Calculated properties

HCl-treated α-cristobalite SiO₂(101), 4.9 single silanols and 2.5 added HCl per nm², one impact of a neutral 50 eV Ar atom, incident along the normal, aimed at a point 0.1 Å from the highest Si atom, on a line that passes 1.16 Å from H 0.5 Å above the top and 0.81 Å from O 0.1 Å below the top, slab at 0 K, at the moment of the greatest force on the projectile / r2SCAN molecular dynamics (remark: the slab is thin for this impact; one trajectory, not a mean) / vertical distance of the projectile below the host's top atom (negative above it): -0.92 angstrom
p(2×2)-reconstructed Si(100) (initially bare, buckled dimers) after an uptake of 10.2 Cl atoms nm⁻², one impact of a neutral 5 eV H atom, normal incidence, aimed 0.1 Å from the highest Si atom, on a line passing 1.85 Å from an Cl 1.0 Å above the top and 0.10 Å from an Si at the top, slab at 0 K, depths below the host's highest atom, negative above it / r2SCAN molecular dynamics (remark: one trajectory, not a mean) / depth of the impinging particle after 0.3 fs of simulation time: -3.39 angstrom / depth of the impinging particle after 2.3 fs of simulation time: -2.76 angstrom / depth of the impinging particle after 4.4 fs of simulation time: -2.14 angstrom / depth of the impinging particle after 6.6 fs of simulation time: -1.51 angstrom / depth of the impinging particle after 8.9 fs of simulation time: -1.06 angstrom / depth of the impinging particle after 10.6 fs of simulation time: -1.24 angstrom
bare m-HfO₂(-111) surface, one impact of a neutral 25 eV Ar atom, incident 30° off normal, on a line 1.97 Å from O 1.0 Å below the top and 0.48 Å from Hf 1.5 Å below the top, slab at 0 K, depth measured down from the highest host atom, negative above it / r2SCAN molecular dynamics (remark: one trajectory, not a mean) / depth of the impinging particle after 37.4 fs of simulation time: -0.08 angstrom / depth of the impinging particle after 41.6 fs of simulation time: -0.15 angstrom / depth of the impinging particle after 59.2 fs of simulation time: -1.31 angstrom / depth of the impinging particle after 67.3 fs of simulation time: -1.89 angstrom / depth of the impinging particle after 75.4 fs of simulation time: -2.48 angstrom / depth of the impinging particle after 91.6 fs of simulation time: -3.64 angstrom
restructured a-Si₃N₄ with NH₂ and NH, one impact of a neutral 25 eV He atom, θ = 0° from the surface normal, impact parameter b = 1.12 Å (N, depth 4.2 Å) and 0.41 Å (Si, depth 5.2 Å), T_slab = 0 K, depth = 0 at the topmost host atom, negative above / r2SCAN molecular dynamics (remark: the pseudopotentials make the closest collision's repulsion too low; one trajectory, not a mean; a learned potential made the glass) / depth of the impinging particle after 11.7 fs of simulation time: 3.04 angstrom / depth of the impinging particle after 13.7 fs of simulation time: 3.68 angstrom / depth of the impinging particle after 17 fs of simulation time: 4.48 angstrom / depth of the impinging particle after 21.9 fs of simulation time: 4.32 angstrom / depth of the impinging particle after 31.2 fs of simulation time: 2.61 angstrom / depth of the impinging particle after 44 fs of simulation time: 0.76 angstrom
bare TiN(100), one impact of a neutral 35 eV Ar atom, incident along the normal, aimed at a point 0.1 Å from the highest Ti atom, on a line that passes 0.10 Å from Ti 0.2 Å below the top and 0.10 Å from N 2.2 Å below the top, slab at 0 K, depths below the host's highest atom, negative above it / r2SCAN molecular dynamics (remark: one trajectory, not a mean) / depth of the impinging particle after 37.7 fs of simulation time: -1.21 angstrom / depth of the impinging particle after 55.4 fs of simulation time: -1.86 angstrom / depth of the impinging particle after 71.8 fs of simulation time: -2.52 angstrom / depth of the impinging particle after 88.1 fs of simulation time: -3.19 angstrom / depth of the impinging particle after 104.8 fs of simulation time: -3.87 angstrom / depth of the impinging particle after 119.7 fs of simulation time: -4.49 angstrom
initially bare W(110) after adding 14.2 F per nm², one impact of a neutral 25 eV Ar atom, normally incident, aim offset 0.1 Å from the highest W atom, line passing F (1.6 Å above the top) at 1.27 Å and F (1.6 Å above the top) at 1.48 Å, slab 0 K, depth origin at the host's highest atom, increasing downward, negative above / r2SCAN molecular dynamics (remark: one trajectory, not a mean) / depth of the impinging particle after 1.2 fs of simulation time: -4.55 angstrom / depth of the impinging particle after 7.1 fs of simulation time: -3.90 angstrom / depth of the impinging particle after 13 fs of simulation time: -3.26 angstrom / depth of the impinging particle after 20.4 fs of simulation time: -2.55 angstrom / depth of the impinging particle after 31.1 fs of simulation time: -1.88 angstrom / depth of the impinging particle after 35.6 fs of simulation time: -1.76 angstrom